Simulation summary

| crystal | space group | system | theory | remark | result |
|---|---|---|---|---|---|
| non-crystalline InGaZnO4 | - | O atom (bonded to 2 Ga and 1 Zn; 3.70 Å from the defect) at an O vacancy with one H 2.7 Å away (charge -1; as H on metal; the missing O was bonded to 1 In and 2 Zn; the metals nearest to the vacant site are Zn at 1.2 Å, Zn at 1.8 Å, In at 2.3 Å, Ga at 2.9 Å and Ga at 2.9 Å) | LAK on r2SCAN geometries | such values missed their lab check; a learned potential made the glass; metals trap two of the electrons, and in HSE06 such forms are almost never as stable as charge +1 | ¹⁷O quadrupole coupling constant (C_Q) 5.84 MHz |
| 4H-SiC | P63mc | P on Si's site next to vanadium (V, which isn't a vacancy) on Si's site, 4H polytype, charge +1, spin 1/2, on the quasi-cubic site of Si and the quasi-cubic site of Si, about C1 symmetry | DD-PBE0 on HSE06 geometries | - | net unpaired spin on all carbon atoms combined -0.05 electrons; net unpaired spin on all phosphorus atoms combined 0.01 electrons; net unpaired spin on all silicon atoms combined 0.06 electrons; net unpaired spin on all vanadium atoms combined 0.98 electrons |
| Ga-Zn-O in the amorphous phase (Ga:Zn at. ratio 1:1) | - | Ga atom (neighbours O at 1.79, 1.85 and 1.87 Å; H at 1.64 Å; nearest metal Zn at 3.01 Å; 1.64 Å from the defect) at an O vacancy holding one H (charge 0; as H on metal; the missing O was bonded to 2 Ga and 1 Zn; nearest metals Ga at 1.7 Å, Ga at 1.9 Å, Zn at 2.3 Å, Zn at 3.0 Å and Zn at 3.3 Å) | HSE06 on r2SCAN geometries | not checked against measurements; a learned potential made the glass; it may ionize in a larger cell; this method's Ga and In couplings were 30 to 70% too small in two measured radicals; the isotropic part lacks core polarization; this form is never the stable one in HSE06 | isotropic hyperfine parameter for ⁶⁹Ga 672 MHz; smallest-magnitude principal component of the ⁶⁹Ga HFC tensor 640 MHz; intermediate-magnitude principal value of the ⁶⁹Ga hyperfine tensor 641 MHz; principal value of A(⁶⁹Ga) with the largest magnitude 735 MHz |
| amorphous SiO2 with 4.1 OH per nm² | - | band of the bend of OH bonded to Ru and Si (mixed with the bend of OH bonded to Si; one mode per cell) at the reacting site before the step O-H* + O-Ru(EtCp)* → (O)2Ru* + EtCpH (earlier: Ru(EtCp)(dmpd) binds at O-H and loses dmpd as Hdmpd; dmpd = 2,4-dimethylpentadienyl), 1.5 nm² cell | rev-vdW-DF2 | not checked against measurements; one small patch, and a learned potential made the glass | integrated IR absorption intensity per cell, polarised along the surface normal 1.6 km/mol |
| In-Ga-O in the amorphous phase (In:Ga at. ratio 1:2) | - | Ga atom (bonded to 5 O; 2.56 Å from the defect) at an O vacancy holding two H (charge +2; as one H on metal and a hydroxyl; the missing O was bonded to 2 In and 1 Ga; nearest metals Ga at 1.9 Å, In at 2.7 Å, Ga at 3.0 Å, Ga at 3.2 Å and In at 3.4 Å) | r²SCAN | such values missed their lab check; a learned potential made the glass | ⁷¹Ga quadrupolar coupling constant C_Q -11.3 MHz; EFG asymmetry parameter η 0.79 |
| Ni(CH3N(CH3)CH2CHN(CH3)CH3)Cl2(ad) → NiCl2(ad) + CH3N(CH3)CH2CHN(CH3)CH3(ad) on NiAl(100) (Al-terminated) | - | - | harmonic transition-state theory on RPBE//rev-vdW-DF2 | the saddle has no imaginary mode on a rigid slab; an earlier saddle may be higher | log10(k_f/s⁻¹) at 200 °C 12.5; log10(k_f/s⁻¹) at 300 °C 12.6; log10(k_f/s⁻¹) at 400 °C 12.7; common logarithm of the rate constant of the back reaction in s⁻¹ per site, at 300 °C and unit coverages 9.5 |
| bare Cu2O(111) | - | etch step CF4(g) → CF3 (near the surface, with no covalent bond to it) + F (on 1 Cu), with the surface's Cu-Cu and Cu-Cu formed (CF4 breaking its C-F bond), 1.24 nm² cell | r2SCAN+rVV10 | the surface is metastable, as it has a lower form | scissile F–C bond length in the transition structure 2.19 angstrom |
| reaction Ni(CH2CHCH2)(Cp)* → Ni(cyclo[CCHCHCHCH])(CH2CHCH2)* + H* on Ni/Si-terminated NiSi(111) precovered with 2.6 Si per nm² | - | slab cell with a surface area of 1.16 nm² | rev-vdW-DF2 | - | length of the breaking C-H bond in the transition state 1.52 angstrom; abs(ν_imag) at the TS, rigid slab 1438 cm-1; net QTAIM charge on the adsorbate in the transition state -1.31 e; ZPE correction to E_a,fwd -0.17 eV |